First-principles data

When a Si atom (in SiH3; bonded to 3 H, and to N of the surface) of the adsorbed product of the step N-H* + SiH3(NiPr2) → N-SiH3* + HNiPr2 on AlN(10-10), with one NH2 on each top Al and one H on each top N (coverage 1.08 per nm²) is calculated with PBEsol ΔSCF on r2SCAN+rVV10 geometries (remark: its lab check passed, but had no case like this; the product may have lower forms), the Si 2p3/2 core ionization energy (relative to the vacuum level of the surface with no adsorbate, calibrated using one experimental peak) is 104.99 eV.

We ran r²SCAN on V_O near the Al2O3/Si(001) interface (5.3 Å deep in a-Al2O3 on the lower Si(001) face, interface 2, 3 Al neighbours) (remark: one site in one model; includes a wider rearrangement of the stack; not converged with the cell's size; a lower structure may be missing; the same calculation in HSE06 missed its lab check) and found that its ε(+2/0) − E_VBM, Si is 0.57 eV.

When Ga migration by the vacancy mechanism in HfC (space group Fm-3m) (on C's site, paired with a vacancy of C) is calculated with PBEsol on r2SCAN geometries (remark: not checked against measurements), the Eb(solute–vacancy), with Eb > 0 for attraction is 0.06 eV.

When ruthenium at the lanthanum position in hexagonal lanthana (space group P-3m1) is calculated with HSE (remark: a further charge may be stable), the maximum stable charge state is 3 e.

When an O vacancy with added N (charge +5; 1.0 Å into the amorphous SiO2 from the interface; nearest its centre are N at 0.0 Å, O at 1.2 Å and O at 1.3 Å) in a stack of orthorhombic-phase (100) Hf0.5Zr0.5O2 on top of a-SiO2 is calculated with PBEsol on HSE06 geometries (remark: atoms' shifts narrowly missed their lab check; one small model of the interface; the alloy is an ordered stand-in; includes a wider rearrangement of the stack; atoms move off their sites; the passivant doesn't stay bonded at the defect), the defect-induced initial-state ΔEB(O 1s) for one atom at a distance of 1.2 Å from the defect center is 3.75 eV, the defect-induced initial-state ΔEB(O 1s) for one atom at a distance of 1.3 Å from the defect center is 4.39 eV, the defect-induced initial-state ΔEB(Si 2p) for one atom at a distance of 2.5 Å from the defect center is 2.23 eV, the initial-state O 1s BE shift due to the defect for the atom with the lower of 2 distinct values 2.6 Å from its center is 1.04 eV, the defect-induced O 1s BE shift without final-state effects (one atom 2.6 Å from the defect center, higher signed value of the 2 site types there) is 1.66 eV and the defect-induced initial-state ΔEB(O 1s) for one atom at a distance of 2.7 Å from the defect center is 1.21 eV.

When the Ti_W defect in freestanding single-layer 2H-WSe2 at +2% biaxial strain is calculated with dielectric-dependent range-separated hybrid r2SCAN (remark: such values missed their lab check), the donor level (0/+) above Ev is 0.22 eV, the donor level (0/+) below Ec is 2.07 eV, the (+1/0) charge transition level relative to the vacuum level is -5.63 eV, the acceptor level (-/0) above Ev is 1.05 eV, the acceptor level (-/0) below Ec is 1.24 eV and the (0/-1) charge transition level relative to the vacuum level is -4.80 eV.

We ran r2SCAN on r2SCAN+rVV10 geometries on a free-standing (101) film of 6 cation layers cut from tetragonal (P42/nmc) Hf0.5Zr0.5O2 (indexed on a 3.6 × 3.6 × 5.2 Å cell, Hf and Zr in alternate planes, with 2 H2O taken up on each face, doped with 2 La for Hf and 1 O vacancy per 45 Å² cell, dopants in the outermost cation layer at the face with the higher vacuum level before doping) (remark: not checked against measurements; includes a lasting rearrangement of the host; sensitive to the arrangement of H) and found that its Δ(ΔE_vac) on doping (higher minus lower vacuum-level face of the undoped film) is -0.93 eV.

When a defect pair of gold at a substitutional site and selenium at a substitutional site in diamond cubic silicon (charge +1, spin 1, about C3v symmetry, nucleus: Si with 4 Si at 2.33 to 2.36 Å, 3.74 Å from the atom with the most spin, mean of 3 alike) is calculated with PBEsol on HSE06 geometries (remark: the ground state is unsure; the isotropic part lacks core polarization), the ²⁹Si isotropic hyperfine coupling constant is 1.73 MHz and the axial component b of the ²⁹Si hyperfine tensor (A∥ = a + 2b) is -0.56 MHz.

When the band of the antisymmetric Si-O stretch of O bonded to two Si (one mode per cell) at the reacting site after the step Si-O-H* + HfCl4 → Si-O-HfCl3* + HCl (earlier: SiCl4 binds at O-H and loses Cl as HCl, then H2O replaces the grafted group's Cl with OH, releasing HCl (three times)) on α-cristobalite SiO2(101) with a single-silanol density of 4.9 nm⁻² (A_cell = 1.6 nm²) is calculated with rev-vdW-DF2 (remark: not checked against measurements; the product may have lower forms), the infrared band strength per cell for out-of-plane polarisation is 250 km/mol.

We ran transition-state theory on r2SCAN+rVV10 on the reaction Si2H6(g) + H* → Si2H5* + H2(g) (exchange with a surface group; the molecule's Si atom gives one of its own H atoms to the leaving group, and takes the surface's) at a surface Ge atom on Ge(001)-(2×1)-H surface (lateral cell area of 2.56 nm²) (remark: not checked against measurements) and found that its log10 of the reaction rate per free site in s⁻¹ from the gas at 1 Torr and 300 °C is -12.6, its log10 of the reaction rate per free site in s⁻¹ from the gas at 1 Torr and 400 °C is -10.2, its log10 of the reaction rate per free site in s⁻¹ from the gas at 1 Torr and 500 °C is -8.4, its lg(k/s⁻¹), adsorbed state → TS, at 300 °C is -4.9, its lg(k/s⁻¹), adsorbed state → TS, at 400 °C is -2.1 and its lg(k/s⁻¹), adsorbed state → TS, at 500 °C is 0.0.

We ran BEEF-vdW on rev-vdW-DF2 geometries on an ordered monolayer of the thiol C12H26S (R-SH → RS* + ½ H2, R = dodecyl) on adsorbate-free Ni(111) surface (remark: this kind of calculation missed its lab check; at one density or more, not fully relaxed) and found that its grafting density giving the lowest per-molecule energy (of 3.85, 4.81 and 5.5) is 4.81 molecules/nm².

We ran r2SCAN+rVV10 on the 6-cation-layer CeO2(100) slab (fluorite, Fm-3m) in vacuum (1 HF adsorbed on each surface per 29 Å² cell) (remark: not checked against measurements) and found that its cation layer 1 effective coordination number (layers numbered from the surface, mean of top and bottom) is 6.6, its cation layer 2 effective coordination number (layers numbered from the surface, mean of top and bottom) is 7.8 and its cation layer 3 effective coordination number (layers numbered from the surface, mean of top and bottom) is 8.0.

We ran r2SCAN+rVV10 with HSE06 band edges on selenium at the oxygen position in alpha-molybdenum(VI) oxide (Wyckoff position 4c, coordinated by 1 Mo at an average distance of 1.67 Å, most favourable growth conditions, Δμ_Se = 0 eV and Δμ_O = -1.59 eV relative to the elemental phases) (remark: not converged with the cell's size; a lower state may be missing; not checked against measurements) and found that its E_f(q = +5, EF = E_VBM) is -6.50 eV.

When an O atom (neighbours Ga at 2.10 Å (which has 5 O), In at 2.13 Å (6 O), In at 2.15 Å (6 O), In at 2.22 Å (6 O)) in amorphous In-Ga oxide (In:Ga = 2:1) (defect-free, quenched sample 5) is calculated with r²SCAN (remark: not checked against measurements; a learned potential made the glass), the initial-state O 1s core-level binding energy shift relative to the O average in the defect-free film is -0.21 eV.

When a Ga atom (neighbours O at 1.80, 1.82 and 1.86 Å; H at 1.69 Å; nearest metal Ga at 3.15 Å; 1.69 Å from the defect) at an O vacancy with one H 3.2 Å away (charge -1; as H on metal; the missing O was bonded to 3 In and 1 Ga; the metals nearest to the vacant site are Zn at 1.4 Å, In at 1.8 Å, In at 2.3 Å, Ga at 3.0 Å and Ga at 3.5 Å) in InGaZnO4 in a low-density amorphous state at 5.53 g/cm³ is calculated with HSE06 ΔSCF on r2SCAN geometries (remark: not checked against measurements; a learned potential made the glass; metals trap two of the electrons, and in HSE06 such forms are almost never as stable as charge +1; includes a lasting rearrangement of the glass; without the cell's charged background, about 0.2 eV higher per unit of positive charge), the Ga 2p BE shift vs. mean Ga BE of the defect-free film is 0.07 eV.

When an O atom (neighbours Ga at 1.90 Å (which has 4 O), Ga at 1.93 Å (4 O), Zn at 2.04 Å (4 O), In at 2.33 Å (5 O); 3.16 Å from the defect) at an O vacancy (charge 0; the missing O was bonded to 2 In and 2 Zn; nearest metals In at 1.5 Å, Zn at 1.8 Å, Zn at 2.2 Å, Ga at 3.0 Å and In at 3.1 Å) in In-Ga-Zn oxide (amorphous, 1:1:4 metal atomic ratio) is calculated with LAK on r2SCAN geometries (remark: such values missed their lab check; a learned potential made the glass), the C_Q(¹⁷O) is -2.66 MHz and the η (EFG) is 0.82.

We ran r2SCAN-D4/SMD//B3LYP-D4 on the wet-etch step in which H3PO4 in water breaks the W-O bond of the WO3 cluster model WO2(OH)-OWO2OH (microsolvated with 1 extra explicit H₂O, c(etchant) = 1 mol L⁻¹, new group adds to the metal first) (remark: this method missed its lab check; the metal has fewer neighbors than in many solids, so may react far more easily than its film; the metal may hold too few waters; ωB97M-V's barriers on metals are below measured ones; forms with a further bridge, which can be much lower, were left out) and found that its Δ‡G at 25 °C (greatest increase from the reactants or any preceding local minimum) is 35.5 kJ mol⁻¹ and its log10 of the reaction rate per bond in 1/s from the Eyring equation at 25 °C with 1 M etchant is 6.6.

When indium at the nitrogen position in Ta4N5 (space group I4/m) (energetically preferred site among the inequivalent ones) is calculated with r²SCAN, the net Bader charge of indium is 0.99 e, the local magnetic moment on In is 0 μB, the defect relaxation volume is 8.0 Å³, the shortest In-N interatomic distance is 2.27 angstrom and the shortest In-Ta interatomic distance is 2.80 angstrom.

We ran PBEsol on rescaled r2SCAN geometries on a free-standing (100) slab, 0.63 nm thick, of Cu3Al (space group Pmmn) (3 atomic planes, setting with b longer than a, at 300 K, conduction along [010]) (remark: not checked against measurements) and found that its conductance per unit width in the ballistic limit is 9.14 G₀/nm, its ballistic conductance per unit cross-sectional area is 1.13 ×10¹⁵ S/m², its ballistic G/A as a fraction of the bulk value is 1.18 and its (σ/τ)/(σ/τ)_bulk at equal constant τ is 1.16.

We ran r²SCAN on Si at the Σ13 (510)[001] symmetric tilt grain boundary in fcc Cu (substituting on the most open Cu site, one solute atom per 0.98 nm²) (remark: this method missed its lab check) and found that its E_seg relative to a substitutional site in bulk Cu (negative if bound) is 0.25 eV.

We ran LAK on r2SCAN geometries on an O atom (bonded to 2 In and 1 Ga at 1.89 to 2.19 Å) in In-Ga-Zn oxide (amorphous, 10:1:1 metal atomic ratio) (non-defective cell, melt-quench realization 5) (remark: such values missed their lab check; a learned potential made the glass) and found that its C_Q(¹⁷O) is 4.47 MHz.

We ran HSE06 on r2SCAN geometries on N interstitial at the Lomer dislocation in carbon (space group Fd-3m) (Burgers vector 1/2⟨110⟩, line along ⟨110⟩, glide plane (001), core structure: 5/7 ring, one defect per 10.1 Å of line) (remark: the same calculation in r2SCAN missed its lab check in Si; the crystal between the cell's cores is strongly sheared) and found that its segregation energy to the dislocation with EF at VBM + 0.03 eV, sign chosen so that positive means attraction is 6.29 eV and its segregation energy to the dislocation with EF at VBM + 4.49 eV, sign chosen so that positive means attraction is 8.61 eV.

We ran r²SCAN on O at a vacancy of Pt near Pt on Al's site in Pt2Al3 (space group P-3m1) (single substitution at one Al site, Wyckoff 2d) (remark: not checked against measurements) and found that its formation energy relative to that of interstitial O next to a vacancy of Al, vacancy on the 2d Al site is -0.71 eV.

When gaseous SiF3CH2CHCH2 is calculated with ωB97X-D3(BJ), the molecular dipole moment is 2.26 D.

When the reaction AlMe2(OiPr) → AlMe(OiPr)* + Me* (dissociative adsorption) on clean (110) surface of Mo (lateral cell area of 1.12 nm²) is calculated with RPBE//r2SCAN+rVV10 (remark: r2SCAN+rVV10 missed its lab check on barriers; a higher saddle may lie on the way; the saddle covers only a later part of the step; the saddle covers only part of the step), the backward reaction barrier is 0.23 eV.

We ran DD-PBE0 on HSE06 geometries on a silver interstitial defect in wurtzite gallium nitride (space group P63mc) (q = +2, S = 1/2, approximate Cs symmetry) and found that its integrated spin density summed over all Ag sites is 0.12 electrons, its integrated spin density summed over all Ga sites is -0.01 electrons and its integrated spin density summed over all N sites is 0.89 electrons.

We ran r2SCAN with HSE06 band edges on niobium at the zinc position in zinc-blende ZnS (space group F-43m) (best-case growth conditions for incorporation, μ_Nb = -0.54 eV and μ_Zn = -0.09 eV with the elemental standard states as zero) (remark: an unsure finite-size correction; not checked against measurements) and found that its E_f(q = +3, EF = E_VBM) is -1.02 eV.

We ran PBEsol on r2SCAN geometries on one impact of a neutral 50 eV Ar atom on fluorinated monoclinic HfO2(-111), with 18.3 F per nm², after adding 6.1 HF per nm² (perpendicular incidence, aimed 0.1 Å off the highest Hf atom, path 1.11 Å from F (1.6 Å above the top) and 1.72 Å from F (1.2 Å above the top), substrate at 0 K, at maximum force on the projectile) (remark: not checked against measurements; one trajectory, not a mean) and found that its potential energy with respect to the substrate at rest and the projectile at infinite separation is 24.58 eV.

We ran RPBE//rev-vdW-DF2 on the reaction TiCpCl3* → Ti(cyclo[CCHCHCHCH])Cl3* + H* on Al-terminated γ-TiAl(110) precovered with 7.3 Cl per nm² (lateral cell area: 1.37 nm²) (remark: the surface itself rearranges; counts from the reactant's rearranged layer; the top may be too high, as its layer is in a higher form than the reactant's; the search may have missed a lower arrangement of the layer; may include a further rebuilding of the surface; the layer is metastable) and found that its ETS(covered) − ETS(clean), both relative to the gas phase is 0.99 eV.

When wurtzite GaN with Ca on 16.7% of the cation sites and Si on 16.7% of the cation sites ((0001) film at 0% biaxial strain, one quasi-random Ga32Ca8Si8N48 cell) is calculated with r²SCAN (remark: not checked against measurements), the static dielectric tensor component ε11 = ε22 at constant strain (3 ∥ c) is 10.79 and the static dielectric tensor component ε33 at fixed strain is 12.22.

When an MFM capacitor at V = 0 (film: Pca21 Hf0.5Zr0.5O2 (001), both electrodes: RuO2 (100) with O termination) (8 cation planes thick, ordered alloy, rutile RuO2 strained to fit the film, abrupt single-domain model, polarization counted from cubic fluorite, polarized from bottom to top, with one O moved from the film's outermost layer into the electrode at the top interface, one per 79 Å², neutral cell) is calculated with r2SCAN+rVV10 (remark: this method missed its lab check; the film became distorted at an interface), the energy with that O displaced into the electrode, relative to leaving it in place is 4.96 eV.

We ran HSE on nickel at the silicon position in sinoite (disilicon dinitride oxide) (charge +1, spin 5/2, about C1 symmetry, nucleus: Si with 1 O at 1.61 Å and 3 N at 1.70 to 1.75 Å, 3.06 Å from the atom with the most spin) (remark: the isotropic part lacks core polarization) and found that its smallest-magnitude principal value of the ²⁹Si hyperfine tensor is 3.60 MHz, its ²⁹Si principal hyperfine coupling constant (intermediate in magnitude) is 4.29 MHz and its ²⁹Si A-tensor eigenvalue of greatest magnitude is 4.55 MHz.